TmSeO3F in P2_1/c by DFT (r2SCAN) => bulk modulus divided by modulus of rigidity 1.50, longitudinal elastic wave velocity (v_l) 4.62 km/s, S-wave velocity V_S 2.74 km/s, mean acoustic wave velocity 3.04 km/s, Debye temp. 385 K, theoretical minimum κ_L 1.0 W/mK
KSbS2O8 in P2_1/c by r²SCAN shifted to the HSE06 gap => photon energy hν at the 1 per micron onset of direct absorption 6.10 eV, calculated E_onset − E_g 0.10 eV, photon energy hν at the 10 per micron onset of direct absorption 6.23 eV, absorption coefficient at 589 nm from direct transitions 0.00 per μm, photovoltaic efficiency limit of a 0.5 μm film from direct optical transitions 0.0 %
Cs2LaNpSe4 in P-3m1 by r²SCAN+rVV10 => average Bader charge of Cs 0.77 e, average Bader charge of La 1.85 e, average Bader charge of Np 1.81 e, average Bader charge of Se -1.30 e
TiPbLi2Cl8 in P-1 by r²SCAN+rVV10 shifted to the HSE06 gap => calculated E_onset − E_g 0.02 eV, photon energy hν at the 10 per micron onset of direct absorption 2.56 eV, absorption coefficient at 589 nm from direct transitions 0.00 per μm, photovoltaic efficiency limit of a 0.5 μm film from direct optical transitions 11.7 %